{"compound": "HfO2/SiO2 on Si0.75Ge0.25(001) pseudomorphically strained to Si", "system": "Si atom (bonded to 1 O at 1.63 Å, 1 S at 1.99 Å and 2 Ge at 2.45 to 2.46 Å; bonded to the added S; 0.1 Å into the Si0.75Ge0.25 from the Si0.75Ge0.25/SiO2 interface at the channel's lower face) at a Si dangling bond (backed by two Ge and one O) with added S (charge 0; spin moment 1 μB; 0.8 Å into the amorphous SiO2 from the Si0.75Ge0.25/SiO2 interface at the channel's lower face) in a stack", "method": "PBEsol ΔSCF on HSE06 geometries", "remark": "atoms' shifts narrowly missed their lab check; one small model of the interface; the alloy is an ordered stand-in; the mean of any spin-split line; includes a move of the unpaired electrons, which photoemission may not show; the frozen core made Si's shifts 12% too large in test molecules", "defect-induced shift in the Si 2p binding energy of the same atom [eV]": -0.54}
{"compound": "copper dialuminide (CuAl2)", "space_group": "I4/mcm, #140", "system": "random substitution of aluminum by germanium, 6.2 per 100 lattice sites, or 9% of the Al sites", "method": "GGA-PBEsol", "closest Ge···Ge contact [Å]": 2.65, "shortest Ge–Cu distance [Å]": 2.54, "shortest Ge–Al distance [Å]": 2.59, "closest Cu···Cu contact [Å]": 2.41, "shortest Cu–Al distance [Å]": 2.52, "closest Al···Al contact [Å]": 2.66}
{"compound": "As vacancy plus Cl close to the interface between Al2O3 and the cation-terminated (001) face of In0.5Ga0.5As", "system": "2.0 Å into the In0.5Ga0.5As from interface 1, the upper cation-terminated (001) face of In0.5Ga0.5As against Al2O3", "method": "HSE", "remark": "one site in one model; shallow levels aren't counted", "stable charge state q for EF anywhere in the In0.5Ga0.5As band gap [e]": 2}
{"compound": "hydroxylated m-HfO2(-111) with 2.3 terminal OH, 2.3 bridging OH and 2.3 H2O per nm²", "system": "surface O atom (bonded to Hf, and to Si of the adsorbate; accepting 2 H bonds from O; 0.4 Å below the adsorbate-free surface's top heavy atom) beside reacted SiCl4 (split into Cl3Si (on Hf and O) and Cl (with no bond to the surface)), coverage 0.76 per nm²", "method": "r²SCAN ΔSCF on r²SCAN+rVV10 geometries", "remark": "its lab check passed, but had no case like this; other products may be lower", "O 1s core-level binding energy (CLBE, from the surface's pre-adsorption vacuum level, aligned to one measured peak) [eV]": 535.09, "ΔEB(O 1s) relative to the substrate line [eV]": 0.35, "initial-state contribution to the O 1s core-level shift relative to the substrate peak [eV]": -0.15, "final-state term of ΔEB(O 1s) relative to the substrate peak [eV]": 0.50}
{"compound": "nickel monosilicide (NiSi)", "space_group": "Pnma, #62", "system": "point defect O_i, having pushed one Ni off its site", "method": "r²SCAN", "remark": "another form may be the real one; another form has nearly the same energy", "Ω_rel (supercell size: 192 sites) [Å³]": 11.5, "d_min(defect–Si) [Å]": 1.73, "Bader net charge of the oxygen atom forming the defect [e]": -1.77}
{"compound": "germanium (Ge)", "system": "nearest-neighbor C_Ge–S_Ge pair, at the measured lattice, charge +1, spin 1/2, about C3v symmetry, nucleus: Ge with 4 Ge at 2.45 Å, 7.49 Å from the atom with the most spin, mean of 3 alike", "method": "r²SCAN on HSE06 geometries", "site spin magnetisation (Voronoi-cell integration) [electrons]": 0.006}
{"compound": "Σ = 3 (111)/[1-10] symmetric tilt boundary in CsCl-structured RuAl", "system": "pulled along its normal at 0 K with the lateral lattice held, 28-site bicrystal 4.2 Å across at its narrowest with boundaries 12 Å apart, 450 eV cutoff, strain counted from the clean bicrystal's length, tension positive", "method": "GGA-PBEsol", "remark": "not fully relaxed", "σnn(ε = 19.5%) [GPa]": 19.6, "σnn(ε = 21%) [GPa]": 18.8}
{"compound": "single Co adatom on 1 ML pseudomorphic Ni/Cu(111)", "method": "transition-state theory on PBEsol", "remark": "not checked against measurements; the added element's arrangement is assumed", "rate constant k_hop(25 °C) per path, easiest direction [s⁻¹]": 2.1e+10, "rate constant k_hop(100 °C) per path, easiest direction [s⁻¹]": 5.8e+10}
{"compound": "cubic diamond (carbon)", "system": "point defect N_i, net spin 0 μB at charge +1 and 1 μB at charge 0", "method": "HSE", "remark": "such values missed their lab check", "lattice relaxation energy in charge state +1, starting from the relaxed structure of charge state 0 [eV]": 0.11, "electron–phonon coupling strength (Huang–Rhys factor) in charge state +1, from the geometry of charge state 0": 1.5, "effective phonon energy ħΩ in charge state +1, along the +1/0 configuration coordinate [meV]": 73, "lattice relaxation energy in charge state 0, starting from the relaxed structure of charge state +1 [eV]": 0.17, "electron–phonon coupling strength (Huang–Rhys factor) in charge state 0, from the geometry of charge state +1": 2.0, "effective phonon energy ħΩ in charge state 0, along the +1/0 configuration coordinate [meV]": 86}
{"compound": "adsorbed In2 cluster on otherwise adsorbate-free wurtzite ZnO(10-10)", "system": "lowest form found, unreacted with the surface", "method": "rev-vdW-DF2", "remark": "the same calculation in r2SCAN+rVV10 missed its lab check", "energy gain per atom on clustering of isolated adatoms (positive if clustering is favourable) [eV]": -0.29, "adatom detachment energy (one atom, final state an isolated adatom) [eV]": -0.59, "average binding energy per atom of the supported cluster, free-atom reference (positive = bound) [eV]": 2.12}
{"compound": "a-Al2O3/a-In3GaZn2O8 stack", "system": "O atom (bonded to 2 Al at 1.73 to 1.74 Å with an angle of 138°; 4.9 Å from the defect's centre; 1.8 Å into the amorphous Al2O3 from the interface) at an O vacancy (charge +2; 2.8 Å into the amorphous In3GaZn2O8 from the interface) in a stack", "method": "HSE06 ΔSCF", "remark": "atoms' shifts narrowly missed their lab check; one small model of the interface; includes a wider rearrangement of the stack; atoms move off their sites", "O 1s core-electron binding energy shift (ΔCEBE), zeroed at the interior average of the amorphous Al2O3 film without the defect [eV]": -0.44}
{"compound": "(10-10) face of AlN whose topmost Al atoms each carry one OH and whose topmost N atoms each carry one H", "system": "band of the rock of CH3 bonded to N (the 2nd highest in wavenumber of 3 such; 3 modes per cell) at the reacting site after the step O-H* + Hf(NMe2)4 → O-Hf(NMe2)3* + HNMe2, 0.9 nm² cell", "method": "r²SCAN+rVV10", "remark": "noisy force constants; the product may have lower forms", "intensity-weighted band center in the harmonic approximation [cm-1]": 1146, "harmonic freq. (deuterated, H → D) [cm-1]": 922}
{"compound": "corundum (alumina)", "system": "nearest-neighbor Hf_Al–Mg_Al pair, charge +1, spin 1/2, about C1 symmetry, nucleus: Hf with 6 O at 1.97 to 2.14 Å, part of the defect, 4.34 Å from the atom with the most spin", "method": "HSE", "remark": "the isotropic part lacks core polarization", "isotropic component of the ¹⁷⁷Hf hyperfine tensor [MHz]": 0.25, "axial part (A∥ − A_iso)/2 of the ¹⁷⁷Hf hyperfine tensor [MHz]": 0.26}
{"compound": "gas-phase conversion of SiCl2(NH2)2 to SiCl(NH2)3 via protonolysis by NH3 with release of HCl", "method": "ωB97X-D3(BJ)", "distance between the newly bonded Si and N atoms in the first product [Å]": 1.71, "MBO of the newly formed Si–N bond in product 1": 1.23, "Hirshfeld atomic charge of silicon in product 1 [e]": 0.44, "r(H–Cl) for the bond formed in the second product [Å]": 1.28, "MBO(H–Cl) for the new bond in the second product": 0.99}
{"compound": "HCl/hexagonal La2O3(0001) at 3.3 HCl nm⁻², from the clean surface", "system": "removal of one surface atom as H2O(g), 1.20 nm² cell", "method": "r²SCAN+rVV10", "remark": "not checked against measurements; a rebuilt layer, which a real surface needn't reach; an upper bound", "removal energy at the easiest site found, with any ligands taken from the surface [eV]": 1.41}
{"compound": "amorphous InGaZnO_x (In/Ga/Zn molar ratio 4/1/1)", "system": "O atom (neighbours Zn at 1.89 Å (which has 4 O), Zn at 1.96 Å (5 O), In at 1.98 Å (5 O); 2.5 Å from the defect) at an O vacancy with one H 3.7 Å away (charge -1; as H on metal; the missing O was bonded to 4 In; the metals nearest to the vacant site are Ga at 1.7 Å, In at 1.7 Å, In at 1.8 Å, In at 3.2 Å and Zn at 3.6 Å)", "method": "HSE06 ΔSCF on r²SCAN geometries", "remark": "not checked against measurements; a learned potential made the glass; it may ionize in a larger cell; metals trap two of the electrons, and in HSE06 such forms are almost never as stable as charge +1; without the cell's charged background, about 0.2 eV higher per unit of positive charge", "O 1s chemical shift in binding energy, referenced to the average of all O sites in the defect-free film [eV]": -0.76}
{"compound": "reaction Ni(acac)2* + H* → Ni(acac)* + Hacac* on Al/Ni-terminated NiAl(110) precovered with 11.0 H per nm²", "system": "1.64 nm² cell, Hacac: acetylacetone (enol), acac: acetylacetonate", "method": "harmonic transition-state theory on r²SCAN+rVV10//rev-vdW-DF2", "remark": "the same calculation in rev-vdW-DF2 missed its lab check on clean surfaces' barriers; a lower path, on which other bonds change too, may exist; only an estimate, as no saddle converged; may be too fast, as any rise to the separated fragments isn't counted", "log10 of the forward rate constant in site⁻¹ s⁻¹ at 200 °C and unit coverages": 1.8, "log10 of the forward rate constant in site⁻¹ s⁻¹ at 300 °C and unit coverages": 4.0, "log10 of the forward rate constant in site⁻¹ s⁻¹ at 400 °C and unit coverages": 5.5}
{"compound": "amorphous InGaZnO_x (In/Ga/Zn molar ratio 2/1/3)", "system": "O atom (neighbours Ga at 1.85 Å (which has 4 O), Zn at 1.93 Å (4 O), Zn at 1.98 Å (4 O); 2.48 Å from the defect) at an O vacancy holding one H (charge -1; as H on metal; the missing O was bonded to 2 In and 1 Ga; nearest metals In at 1.9 Å, Ga at 1.9 Å, In at 2.4 Å, Zn at 2.6 Å and Zn at 3.3 Å)", "method": "LAK on r²SCAN geometries", "remark": "such values missed their lab check; a learned potential made the glass; it may ionize in a larger cell; metals trap two of the electrons, and in HSE06 such forms are almost never as stable as charge +1", "¹⁷O C_Q [MHz]": 4.57, "quadrupolar asymmetry parameter ηQ": 0.73}
{"compound": "4H-SiC", "space_group": "P63mc", "system": "As on Si's site next to Be on Si's site, 4H polytype, charge -1, on the Si site with 4 C at 1.89 to 1.90 Å, atom: C with 2 Si at 1.86 Å, 1 As at 1.88 Å and 1 Be at 1.91 Å, 1.9 Å from the defect", "method": "PBEsol ΔSCF on r²SCAN geometries", "remark": "such values missed their lab check", "C 1s XPS chemical shift vs. the equivalent site in the defect-free crystal [eV]": -0.49, "C 1s binding energy minus its site-averaged value in the defect-free lattice [eV]": -0.47}
{"compound": "ZnO (space group P6_3mc) doped with 8.8×10²⁰ cm⁻³ of Ge replacing 2.08% of the Zn atoms", "system": "periodic array of neutral dopants, at the undoped r2SCAN lattice, site symmetry 3m, no spin-orbit coupling", "method": "r²SCAN", "remark": "not checked against measurements; the Fermi level is uncertain", "Fermi energy measured from the bottom of the conduction band [eV]": 1.472}
{"compound": "perovskite-type SrZrO3 in which cerium replaces 1 of the zirconium atoms in 8 formula units", "system": "stress-free, space group P-1, pseudocubic axes a ≤ b ≤ c", "method": "GGA-PBEsol", "remark": "the same calculation in r2SCAN+rVV10 missed its lab check", "soft TO mode frequency for E ∥ a [cm-1]": 109, "soft-mode frequency (E ∥ b) [cm-1]": 146, "frequency of the soft mode polarized along c [cm-1]": 145, "relative weight of the soft mode in the phonon part of the permittivity (E ∥ a)": 0.14, "soft-mode fraction of the ionic dielectric tensor component ε_ion,bb": 0.16, "soft-mode fraction of the ionic dielectric constant along c": 0.17}
{"compound": "intermediate complex in the ligand exchange Hf(CH3O)4 + SiH2Cl2 → Hf(CH3O)3Cl + SiH2ClOCH3 in the gas phase", "system": "singlet, with both the old and the new bonds", "method": "r²SCAN-D4//ωB97X-D3(BJ)", "remark": "not checked against measurements", "enthalpy change from the free reactants at 298 K [kJ mol⁻¹]": -35.4}
{"compound": "dissociation of adsorbed CHCHNH into adsorbed CHCHN and H on the Co/Si-terminated CoSi2(110) surface", "method": "RPBE//rev-vdW-DF2", "remark": "not checked against measurements", "reaction energy relative to isolated adsorbed species, without coadsorbate interactions [eV]": 0.35}
{"compound": "InGaZnO4 (amorphous)", "system": "O atom (bonded to 1 In and 2 Ga; 3.61 Å from the defect) at an O vacancy (charge +2; the missing O was bonded to 1 In and 2 Zn; nearest metals Zn at 2.0 Å, In at 2.2 Å, Zn at 2.4 Å, Ga at 2.7 Å and Ga at 2.7 Å)", "method": "r²SCAN", "remark": "not checked against measurements; a learned potential made the glass; without the cell's charged background, about 0.2 eV higher per unit of positive charge; with the core hole its sign may differ", "initial-state contribution to the O 1s binding energy shift from the average over O atoms in the defect-free film [eV]": 0.13, "initial-state O 1s core-level binding energy shift relative to the same atom in the defect-free structure [eV]": -0.04}